DFT results

Crystal  Symmetry  Case  Method  Remark  Result
ZrHfO₄  No. 7  Al-F pair (Al_Zr–F_O), polar orthorhombic phase, Hf and Zr in alternate (001) planes, charge +1, spin 1/2, on the O site with 2 Hf and 1 Zr at a mean 2.11 Å, about C1 symmetry, nucleus: F with 2 Hf at 2.11 to 2.26 Å and 1 Al at 2.29 Å, part of the defect, 2.92 Å from the atom with the most spin  PBEsol on HSE06 geometries  a lower, rearranged state exists; in a test radical the isotropic part was over 25% off the all-electron value  isotropic ¹⁹F hyperfine coupling a -5.91 MHz; axial ¹⁹F hyperfine coupling b (A∥ = a + 2b) 2.07 MHz
antipolar orthorhombic (Pbca) HfO2 with Se on 1.56% of the anion sites  -  Hf₃₂O₆₃Se supercell, cell shape and volume relaxed to zero stress  r²SCAN  not checked against measurements  energy relative to the polar Pca21 phase -17.8 meV per formula unit
α-Ga₂O₃ (R-3c) with Ti/(Ti+Ga) = 3.12% (1.3×10²¹ cm⁻³)  -  periodic neutral doping, host r2SCAN lattice, site symmetry 1, without spin-orbit coupling  r²SCAN  not checked against measurements; another form is close in energy, and other methods may prefer it; dopant states pin the Fermi level, so the carrier count is an estimate  mean energy of the lowest minority-spin Ti d level in the conduction band (above the valence band edge) 5.22 eV; bottom of the lowest minority-spin Ti d level in the conduction band (above the valence band edge) 5.11 eV; top of the lowest minority-spin Ti d level in the conduction band (above the valence band edge) 5.33 eV; filling of the lowest minority-spin Ti d level in the conduction band 0.0 %; share on Ti of the lowest minority-spin Ti d level in the conduction band 78 %
surface reaction Ru(dmpd)2* -> Ru(CH₃C(CH)CHC(CH₂)CH₃)(dmpd)* + H* over the (10-15) facet of Ru precovered with 5.9 NH per nm²  -  1.69 nm² cell, dmpd: 2,4-dimethylpentadienyl  RPBE//rev-vdW-DF2  the layer rearranges into a higher form than its reference, and a lower one may exist; the search may have missed a lower arrangement of the layer; it binds differently on the clean surface  energy of the transition state less that on the clean surface, both relative to the gas 3.38 eV
AlN(10-10), with one NH2 on each top Al and one H on each top N  -  band of the antisymmetric Al-N stretch of NH bonded to three Al (9 modes per cell), 0.9 nm² cell  GGA-PBEsol  -  harmonic wavenumber (intensity-weighted mean) 645 cm-1
amorphous In-Ga oxide (In:Ga = 3:1)  -  In atom (neighbours O at 2.10, 2.10, 2.22, 2.34 and 2.43 Å; H at 1.82 Å; nearest metal In at 3.23 Å; 1.82 Å from the defect) at interstitial H (charge -1; as H on metal; nearest metals In at 1.8 Å, In at 1.9 Å, Ga at 2.8 Å, In at 3.1 Å and In at 3.4 Å)  LAK on r²SCAN geometries  such values missed their lab check, which had only other elements; a learned potential made the glass; usually not the lowest form at this charge  quadrupole coupling C_Q of ¹¹⁵In -281 MHz; field-gradient asymmetry η 0.81
second transition state in the aqueous oxidation of the Si-H bond of SiH(SiH3)2-H (a cluster model of silicon) by HO2⁻  -  2 further explicit waters, etchant at 1 mol/L, multistep oxidation; at this point: H-O forms, Si-H breaks, O-O breaks and H transfer  ωB97M-V/SMD//B3LYP-D4  probably too high, as this functional overestimates saddles with a long O-O bond  Si-H Wiberg bond order (bond to the leaving group) 0.50; intrinsic atomic orbital charge on the central Si 0.52 e; intrinsic atomic orbital charge on the leaving H -0.18 e
interstitial O near the interface of HfSiO4 on Si(001)  -  0.5 Å into the Si from interface 2, the lower (001) face of Si against HfSiO4, bonded to 3 Si at charge +2, bonded to 2 Si at charge -2, Fermi level at the VBM of Si, against O2 molecules  HSE06  one site in one model; its rebonding leaves an atom further out short of a bond; not checked against measurements  formation energy (charge -1) -0.09 eV; formation energy (charge -2) 0.87 eV
Si vacancy near the SiO₂/relaxed Si₀.₅Ge₀.₅(001) interface  -  4.9 Å from interface 2 on the Si₀.₅Ge₀.₅ side, at a site with 2 Ge and 2 Si nearest neighbours  HSE06  one site in one model  net spin moment (charge state 0) 0.00 μB; shortest distance across the vacancy, Si-Si (charge state 0) 2.78 Å
amorphous phase of GeS₂  -  reaction Ge-S + HBr → Ge-Br + H-S of one molecule with one Ge-S bond, one site chosen for a low-lying TS, d(Ge–S) = 2.35 Å, ∠Ge–S–Ge = 83°, 2 S on the attacked Ge, 2 Ge on the leaving S  PBE0-D3(BJ) on r²SCAN+rVV10 geometries  barely checked against measurements; a learned potential made the glass; probably about 0.2 eV too low, to judge by coupled cluster on molecules; next to no barrier is left with zero-point energy  activation barrier (from the molecule's lowest state beside the bond) 0.01 eV
4H-SiC  -  Mg-P pair (Mg_Si–P_C), 4H polytype, charge +1, spin 1, on the quasi-cubic site of C and the quasi-cubic site of Si, about Cs symmetry, nucleus: C with 3 Si at 1.85 to 1.89 Å and 1 Mg at 2.11 Å, with the most spin, mean of 2 alike  r²SCAN on HSE06 geometries  in a test radical the isotropic part was over 25% off the all-electron value  isotropic ¹³C hyperfine coupling a 43.9 MHz; axial ¹³C hyperfine coupling b (A∥ = a + 2b) 25.6 MHz
a shorted capacitor of wurtzite Al0.67Sc0.33N (0001) on Pt(111) and under W-ended WN(0001)  -  8 cation planes thick, ordered alloy with zigzag chains of the rarer cation, fcc Pt and NiAs-type WN strained to fit the film, abrupt single-domain model, polarized toward the top interface  r²SCAN+rVV10  not checked against measurements  out-of-plane zero-field polarization of the structure in the film's middle (counted from the layered hexagonal structure) 104.5 μC/cm²; electric displacement field in the film's middle 103.6 μC/cm²; out-of-plane strain in the film's middle (relative to the bulk at the same in-plane lattice) -0.3 %; mean out-of-plane polar cation-anion offset in the bulk 0.50 Å